CsOH·2H₂O in No. 29, Cs-site K (K_Cs), Wyckoff site 4a, (x, y, z) = (0.15, 0.4, 0.39), atomic chemical potentials minimizing the defect formation energy by r²SCAN with HSE06 band edges -> defect formation enthalpy with the Fermi energy at midgap 0.24 eV
Cu₂O in No. 63, (021) surface plane, terminated by a half-occupied layer of Cu over Cu and O by r²SCAN -> occupied surface-state energy relative to the VBM 0.37 eV, offset of the empty surface band minimum below the bulk CBM 0.24 eV, mean in-plane tensile surface stress 0.7 N/m
Sr(In₀.₇₅Y₀.₂₅)₂O₄ in No. 62, randomly substituted solid solution by r²SCAN -> mean nearest-neighbor In–O bond distance 2.21 Å, mean nearest-neighbor Y–O bond distance 2.27 Å
La₂O₂Te in No. 139, O antisite on the Te site (O_Te) by DD-RSH-CAM -> (0/+2) level relative to the valence band maximum 0.89 eV, (0/+2) level's depth below the conduction band minimum 2.17 eV, (-1/0) level relative to the valence band maximum 2.74 eV, (-1/0) level's depth below the conduction band minimum 0.31 eV